First-principles data

| compound | symmetry | case | functional | integrated p spin density inside the atomic PAW sphere [electrons] |
|---|---|---|---|---|
| quartz (silica) | No. 154 | pair made of Hf substituting for Si and B substituting for Si (Hf<sub>Si</sub>–B<sub>Si</sub>), charge 0, spin 1/2, about C1 symmetry, nucleus: O with 1 B at 1.48 Å and 1 Hf at 2.03 Å, with the most spin | HSE | 0.471 |